Crystal & System & Theory & Remark & A$_{iso}$(¹⁷O) [MHz] & ¹⁷O hyperfine coupling A$_{xx}$ (smallest-magnitude principal value) [MHz] & ¹⁷O hyperfine tensor eigenvalue of second-largest magnitude [MHz] & Principal value of A(¹⁷O) with the largest magnitude [MHz] \\
\hline
amorphous In-Zn-O with In:Zn = 1:1 & O atom (neighbours Zn at 1.93 Å (which has 3 O), Zn at 1.93 Å (4 O), Zn at 1.99 Å (4 O), Zn at 2.17 Å (4 O); 3.57 Å from the defect) at an O vacancy holding one H (charge 0; as H on metal; the missing O was bonded to 1 In and 2 Zn; nearest metals Zn at 1.6 Å, In at 2.1 Å, Zn at 2.3 Å, In at 2.9 Å and Zn at 3.4 Å) & DFT (r2SCAN) & not checked against measurements; a learned potential made the glass; this form is never the stable one in HSE06 & -38.3 & -23.8 & -23.8 & -67.2 \\
amorphous Ga-Zn oxide (Ga:Zn = 1:5) & O atom (neighbours Ga at 1.86 Å (which has 4 O), Zn at 1.99 Å (4 O), Zn at 1.99 Å (2 O), Zn at 2.14 Å (5 O); 3.02 Å from the defect) at an O vacancy holding one H (charge 0; as H on metal; the missing O was bonded to 2 Ga and 1 Zn; nearest metals Ga at 1.7 Å, Zn at 2.0 Å, Ga at 2.9 Å, Zn at 3.0 Å and Zn at 3.3 Å) & HSE06 on r²SCAN geometries & not checked against measurements; a learned potential made the glass; it may ionize in a larger cell; this form is never the stable one in HSE06 & -74.2 & -67.8 & -68.2 & -86.7 \\
amorphous indium gallium zinc oxide with an atomic ratio of In:Ga:Zn = 1:4:1 & O atom (neighbours Zn at 1.86 Å (which has 4 O), Ga at 1.86 Å (5 O), Ga at 1.88 Å (3 O); 3.26 Å from the defect) at an O vacancy holding one H (charge 0; as H on metal; the missing O was bonded to 2 Ga and 1 Zn; nearest metals Ga at 1.8 Å, Ga at 1.9 Å, Zn at 2.1 Å, Zn at 3.5 Å and In at 3.7 Å) & DFT (r2SCAN) & not checked against measurements; a learned potential made the glass; it may ionize in a larger cell; this form is never the stable one in HSE06 & -75.6 & -64.9 & -65.1 & -96.8 \\
amorphous indium gallium zinc oxide with an atomic ratio of In:Ga:Zn = 3:2:1 & O atom (neighbours Ga at 1.82 Å (which has 4 O), In at 2.15 Å (4 O), Zn at 2.16 Å (5 O), Zn at 2.28 Å (4 O); 2.67 Å from the defect) at an O vacancy with one H 2.8 Å away (charge 0; as H on metal; the missing O was bonded to 1 In, 1 Ga and 2 Zn; the metals nearest to the vacant site are Ga at 2.0 Å, In at 2.0 Å, Zn at 2.2 Å, Zn at 2.5 Å and In at 3.6 Å) & DFT (r2SCAN) & not checked against measurements; a learned potential made the glass; it may ionize in a larger cell; this form is never the stable one in HSE06 & -33.6 & -25.9 & -26.5 & -48.4 \\